Calculated properties

At the r2SCAN level, Ca$_2$TiO$_3$F$_2$ (space group P4/nmm) shows a computed smallest direct gap of 3.584 eV.